magnesium niobate [Pbcn] by harmonic phonons in HSE06 (as a correction to r2SCAN's) → root-mean-square displacement of Mg along one axis at 298 K by HSE06 0.078 Å, mean frequency of Mg's vibrations by HSE06 290 cm⁻¹